First-principles data

## CF2I + Br⁻ channel of DEA to gaseous CF2BrI
ωB97M-V//ωB97X-D3(BJ) results
remark: not checked against measurements
thermochemical threshold energy at 0 K: -0.57 eV

## α-quartz SiO2(0001) surface with 9.7 geminal OH groups per nm², etch step (*O)Si(OH)3 + H3PO4(g) → *OH + Si(OH)3(OPO(OH)2)(g) (H3PO4 breaking the last Si-O back bond; once the site has reacted with 1 H2O), simulation box with 1.44 nm² in-plane area
transition-state theory on HSE06-D3(BJ)//r²SCAN+rVV10 with a CCSD(T) cluster correction results
remark: r2SCAN+rVV10 missed its lab check on barriers; a barrierless path may exist; a higher saddle may lie on the way; the products lie above the transition state
log10 of the rate of crossing the barrier in s⁻¹ (from the gas at 1 Torr, per free site, 250 °C): -6.8
log10 of the rate of crossing the barrier in s⁻¹ (from the gas at 1 Torr, per free site, 600 °C): -5.0
log10 of the rate constant of crossing the barrier in s⁻¹ (from the adsorbed state, 25 °C): -15.4
log10 of the rate constant of crossing the barrier in s⁻¹ (from the adsorbed state, 250 °C): -4.3
log10 of the rate constant of crossing the barrier in s⁻¹ (from the adsorbed state, 600 °C): 1.7

## wz-AlN with a cation-site B concentration of 12.5%, stress-free, Al42B6N48 SQS supercell, one configuration, monodomain
HSE06 results
remark: not checked against measurements
piezoelectric constant e33: 1.36 C/m²
piezoelectric constant e31: -0.52 C/m²
piezoelectric constant e15: -0.21 C/m²
piezoelectric constant e31,f of a clamped film: -0.91 C/m²

## adsorbate-free Co(0001), Cl atom (bonded to 3 Co of the surface) of reacted SiMe3Cl (split into C2H6Si (on Co), CH3 (on Co) and Cl (on Co)), adsorbate coverage of 1.19 per nm²
PBEsol ΔSCF on r²SCAN+rVV10 geometries results
remark: not checked against measurements; other products may be lower
core-level Cl 2p3/2 binding-energy shift (relative to Cl bonded to Si in gaseous SiMe3Cl, after adding the adsorbate-free surface's work function): -1.43 eV

## dissociation of adsorbed SiH2OH into adsorbed SiHOH and adsorbed H on the Ru/Si-terminated (110) surface of CsCl-type RuSi
optB88-vdW//rev-vdW-DF2 results
remark: not checked against measurements
reaction energy (each species adsorbed separately): 0.32 eV

## gaseous GaMeF2, name: difluoro(methyl)gallium
ωB97M-V//ωB97X-D3(BJ) results
Ga 4p share of the extra electron's orbital in the relaxed anion: 32 %
Ga 4s share of the extra electron's orbital in the relaxed anion: 31 %
F 2p share of the extra electron's orbital in the relaxed anion: 10 %
C 2p share of the extra electron's orbital in the relaxed anion: 10 %
share of the extra electron's orbital in the relaxed anion that lies outside the free atoms' occupied shells: 11 %
root-mean-square radius of the extra electron's orbital in the relaxed anion: 2.0 Å

## gas-phase dissociation Ru(MeCp)H → RuH + MeCp
B2GP-PLYP-D3(BJ)//ωB97X-D3(BJ) results
remark: not checked against measurements
bond dissociation energy at 0 K: 4.09 eV

## hafnium mononitride (Fm-3m), Co(i)
PBEsol on r²SCAN geometries results
remark: not checked against measurements; it pushes an atom of N off its site
solution energy (against bulk Co): 6.54 eV

## first intermediate in the aqueous cleavage of the Si-N bond of Si(NH2)3-NHSiH3 (a cluster model of silicon nitride) by NH2OH (by its O), 3 further explicit waters, etchant at 1 mol/L, associative path; at this point: adduct
B3LYP-D4/C-PCM results
Si-N distance (bond to the leaving group): 1.742 Å
Si-O distance (new bond): 1.766 Å
angle between the new bond and the bond to the leaving group: 95 degrees

## gas-phase reaction SiCl3(CH2CH2CH3) + cyclo[OSiH2OSiH2OSiH2] → SiCl2(CH2CH2CH3)(OSiH2OSiH2OSiH2Cl), second reactant: a molecular model of a siloxane ring of three Si; surface modeled: silica
PW6B95-D3(BJ)//ωB97X-D3(BJ) results
remark: not checked against measurements
reaction enthalpy at 298 K: -47.2 kJ/mol

## aluminium arsenide (F-43m), antiphase boundary on (110), with lateral offset from the ideal structure, compressive in-plane strain of 2% along both axes
r2SCAN results
expansion normal to the fault: 0.104 Å

## H solute atom at the [001] symmetric tilt Σ5 (310) grain boundary in face-centred cubic Ir, solute at its minimum-energy site, area per solute 0.94 nm²
r2SCAN results
shortest H-Ir distance from the solute: 1.73 Å
Bader charge of the H solute: -0.06 e
Voronoi volume of the H solute: 10.6 Å³